compound; space group; system; theory; tensile modulus at low strain [GPa]
Ge3N4; P63/m; β-Si3N4-type structure, in tension along [0001], other stresses relaxed; r²SCAN; 390
pentatitanium trisilicide (Ti₅Si₃); P6₃/mcm; Mn₅Si₃ structure, under uniaxial tensile stress along [0001]; r²SCAN; 271